Simulation summary

[HSE06+BSE] LiCa₂AgCl₆ [R3, #146]: binding energy of the first direct exciton = 1.407 eV, energy of the lowest optically active exciton = 3.886 eV, reflectivity at 589 nm = 9.006 %, index of refraction at 589 nm = 1.857
[PBEsol+D3] Al₂PAs [P3m1, #156]: cell volume per atom = 21 Å³ per atom
[PBEsol+DMFT] Ir₅Mn [Pm, #6], at 4 GPa: highest long-lived on-site d-electron moment in the paramagnetic (PM) phase = 1.563 Bohr magnetons, maximum instantaneous local moment of a d shell = 2.572 Bohr magnetons, quasi-particle mass in units of the bare band mass = 1.716
[DFT (PBEsol)] Mg₂AuInS₄ [I4̄2m, #121], +3% (001) biaxial strain: strain-induced change in total energy = 6.233 meV per atom, average in-plane stress (tensile positive) = 1.443 GPa
[HSE06 hybrid DFT] Sc₂NbVO₈ [Amm2, #38]: calculated lowest direct band-gap energy E_dir = 4.862 eV
[r2SCAN meta-GGA] Ni₇Mg [Fm3̄m, #225] (remark: doubtful): polycrystalline longitudinal elastic wave velocity v_l = 6.001 km/s, polycrystalline shear wave velocity = 3.239 km/s, Debye temperature Θ_D from the average sound velocity = 483.4 K
[r2SCAN+D3(BJ)] YPd₂Al [P6₃/mmc, #194], -1% (0001) biaxial strain: calculated E_g = 0.0 eV
[r2SCAN+D3(BJ)] C₂₀H₁₇ClN₂O₄ [P1, #1], at 2 GPa (remark: doubtful): orientationally averaged effective hole mass (harmonic average) = 2.719 m0
[vdW-DF-C09] Rh4Ir2In2BC [I4/mmm]: electronic density of states near the Fermi level (within about 0.2 eV) = 0.523 states/eV per atom
[DFT-LDA] SbS₂ [C2/m, #12]: electron band mass = 0.31 m0
[RPA@r2SCAN] Ti₂FeCu [P4/mmm, #123]: E_form = -0.2 eV per atom
[HSE06 hybrid DFT] SrInAlF6 [P312], on the lattice of CaInAlF6: calculated E_g = 4.8 eV